Simulation summary

F2Ge4Se7 (C2221) by r2SCAN+rVV10 -> volume per atom 25 A^3/atom
AgCu2Ga3O6 (P-3m1) by HSE -> volume per atom 11 A^3/atom
Cu3VTe4 (P-42m) by r2SCAN+rVV10 -> volume per atom 25 A^3/atom
Al2KLiSi2 (P4/nmm) by r²SCAN -> volume per atom 21 A^3/atom